Calculated properties

| Crystal | System | Functional | Remark | Result |
|---|---|---|---|---|
| α-cristobalite SiO2(101) with 4.9 single silanols per nm² | band of the torsion of OH bonded to Hf (one mode per cell) at the reacting site before the step Hf-O-H* + SiCl4 → Hf-O-SiCl3* + HCl (earlier: HfCl4 binds at O-H and loses Cl as HCl, then H2O replaces the grafted group's Cl with OH, releasing HCl (three times)), 1.6 nm² cell | r2SCAN+rVV10 | such values missed their lab check in r2SCAN+rVV10; less sure, as it couples to atoms that were held | harmonic wavenumber 429 cm-1; harmonic wavenumber with D in place of H 328 cm-1 |
| Ge(100)-(2×1):H with one H bonded to each Ge of every dimer | band of the rock of CH2 bonded to C and N (mixed with the rock of CH3 bonded to C; the lower in wavenumber of 2 such; 2 modes per cell) at the reacting site after the step Ge-H* + Hf(NEtMe)4 → Ge-Hf(NEtMe)3* + HNEtMe, 1.3 nm² per periodic cell | rev-vdW-DF2 | the product may have lower forms | harmonic wavenumber (intensity-weighted mean) 780 cm-1 |